First-principles data

crystal, symmetry, theory, result, experiment
Ti₄MnBi₂, "I4/mcm, #140", r²SCAN+rVV10, ρ_calc 7.99 g/cm³; formation energy ΔE_cp relative to the most competing phases -95 meV/atom; cohesive energy 4.34 eV per atom; D(E_F) 0.40 per eV per atom, -
LaFeNi₄, "P6₃/mmc, #194", r2SCAN meta-GGA, ρ_calc 8.26 g/cm³; formation energy ΔE_cp relative to the most competing phases 51 meV/atom; cohesive energy 4.70 eV per atom; D(E_F) 0.69 per eV per atom, -
fergusonite YNbO₄, "C2/c, #15", r²SCAN+rVV10, ρ_calc 5.58 g/cm³; formation energy ΔE_cp relative to the most competing phases -118 meV/atom; cohesive energy 7.27 eV per atom, "density 5.57 g/cm³ (β-fergusonite, calculated from cell)"
Li2B2H7(BH4), P1, DFT (PBE), ρ_calc 0.55 g/cm³; cohesive energy 3.18 eV per atom, -
NbTeSCl₂, "Cm, #8", r2SCAN meta-GGA, ρ_calc 4.12 g/cm³; formation energy ΔE_cp relative to the most competing phases 85 meV/atom; cohesive energy 3.91 eV per atom, -
FeNiAs, "P4/nmm, #129", DFT (PBE), ρ_calc 8.16 g/cm³; cohesive energy 4.34 eV per atom; D(E_F) 0.51 per eV per atom, -
titanite-type CaAlTaO₅, -, DFT (PBE), ρ_calc 5.24 g/cm³; formation energy ΔE_cp relative to the most competing phases -9 meV/atom; cohesive energy 6.67 eV per atom, -
Ni₃SnP₆, "C2/c, #15", r2SCAN meta-GGA, ρ_calc 4.74 g/cm³; formation energy ΔE_cp relative to the most competing phases 72 meV/atom; cohesive energy 4.07 eV per atom; D(E_F) 0.09 per eV per atom, -
CaC₃, "Immm, #71", r2SCAN meta-GGA, ρ_calc 2.60 g/cm³; cohesive energy 6.21 eV per atom; D(E_F) 0.23 per eV per atom, -
ordered Cs₀.₅Rb₀.₅I, "P4/mmm, #123", r2SCAN meta-GGA, ρ_calc 4.24 g/cm³; formation energy ΔE_cp relative to the most competing phases 16 meV/atom; cohesive energy 2.72 eV per atom, -
Sr4CaPtCd2, Fmmm, r2SCAN meta-GGA, ρ_calc 4.81 g/cm³; formation energy ΔE_cp relative to the most competing phases 29 meV/atom; cohesive energy 2.58 eV per atom; D(E_F) 0.70 per eV per atom, -
V₅Pd, "C2/m, #12", DFT (PBE), ρ_calc 7.31 g/cm³; formation energy ΔE_cp relative to the most competing phases 33 meV/atom; cohesive energy 5.16 eV per atom; D(E_F) 1.01 per eV per atom, -
HfNbB₃, "Cmcm, #63", r2SCAN meta-GGA, ρ_calc 9.62 g/cm³; formation energy ΔE_cp relative to the most competing phases 13 meV/atom; cohesive energy 7.24 eV per atom; D(E_F) 0.14 per eV per atom, -
SrCrO3, P4/mmm, r2SCAN meta-GGA, ρ_calc 5.62 g/cm³; cohesive energy 5.44 eV per atom; D(E_F) 0.12 per eV per atom, -
monoclinic double perovskite Sr₂CaMoO₆, -, DFT (PBE), ρ_calc 4.79 g/cm³; formation energy ΔE_cp relative to the most competing phases -8 meV/atom; cohesive energy 5.71 eV per atom, -
Rb₂W₃Mo₃S₆, "P-6, #174", r2SCAN meta-GGA, ρ_calc 6.27 g/cm³; formation energy ΔE_cp relative to the most competing phases 25 meV/atom; cohesive energy 5.13 eV per atom, -
MgIrPdAl, "F-43m, #216", DFT (PBE), ρ_calc 9.91 g/cm³; formation energy ΔE_cp relative to the most competing phases 87 meV/atom; cohesive energy 4.73 eV per atom; D(E_F) 0.37 per eV per atom, -
Bi3SbF12, Pm, r2SCAN meta-GGA, ρ_calc 7.12 g/cm³; cohesive energy 3.81 eV per atom, -
KMnCrF6, F-43m, r2SCAN meta-GGA, ρ_calc 3.36 g/cm³; formation energy ΔE_cp relative to the most competing phases -10 meV/atom; cohesive energy 4.50 eV per atom, KMnCrF6 (tetragonal): density 3.43 g/cm³ (pycnometry)
Li3Co2Fe2O8, C2/m, r2SCAN meta-GGA, ρ_calc 4.74 g/cm³; formation energy ΔE_cp relative to the most competing phases 50 meV/atom; cohesive energy 4.78 eV per atom, -
Mg(N₃)₂, "I4₁/amd, #141", r2SCAN meta-GGA, ρ_calc 0.46 g/cm³; formation energy ΔE_cp relative to the most competing phases 321 meV/atom; cohesive energy 4.26 eV per atom, -
OsIrB₂, "Pmm2, #25", r2SCAN meta-GGA, ρ_calc 15.97 g/cm³; cohesive energy 7.12 eV per atom; D(E_F) 0.21 per eV per atom, -
Na2NiCoO4, P2/m, r²SCAN+U, ρ_calc 4.93 g/cm³; formation energy ΔE_cp relative to the most competing phases 11 meV/atom, -
AgInGeS₄, "I-4, #82", r²SCAN+rVV10, ρ_calc 4.40 g/cm³; formation energy ΔE_cp relative to the most competing phases -5 meV/atom; cohesive energy 3.67 eV per atom, -